With r2SCAN+U, we obtain for NaLaCo2O5 (space group P212121, orthorhombic) an E_form of -1.99 eV per atom.
Calculations on SrTh(BO3)2 (space group Pmn21, orthorhombic) with DFT-HSE06 yield an E_form of -3.15 eV per atom.
With DFT-HSE06, we obtain for Ac3FeAl2O9 (space group P-3m1, trigonal) an E_form of -3.17 eV per atom.
Calculations on Co4Al2CAs (space group P4mm, tetragonal) with DFT-r2SCAN yield an E_form of 0.03 eV per atom.